{"formula": "chromium disulfide", "sg": "R3m", "case": "substitutional chlorine impurity at the sulfur site (Cl_S) (site 1 of 2), 1 of 32 replaced", "xc": "r2SCAN-L", "remark": "doubtful", "net spin magnetic moment per cell [Bohr magnetons]": 1, "maximum local spin moment [Bohr magnetons]": 1.547}
{"formula": "FeTeO3F", "sg": "P21/c", "case": "neutral Cu interstitial, 48-atom cell", "xc": "r2SCAN+rVV10", "remark": "not the ground state", "net spin magnetic moment per cell [Bohr magnetons]": 39, "maximum local spin moment [Bohr magnetons]": 4.048}
{"formula": "WMoS3Te", "sg": "R3m", "case": "neutral S vacancy (site 3 of 3), 24-atom cell", "xc": "rev-vdW-DF2", "net spin magnetic moment per cell [Bohr magnetons]": 0.017, "maximum local spin moment [Bohr magnetons]": 0.004}
{"formula": "h-yttrium indium oxide", "case": "substitutional cadmium impurity at the yttrium site (Cd_Y) (site 2 of 2), 1 of 6 replaced", "xc": "PBEsol", "net spin magnetic moment per cell [Bohr magnetons]": 1.001, "maximum local spin moment [Bohr magnetons]": 0.111}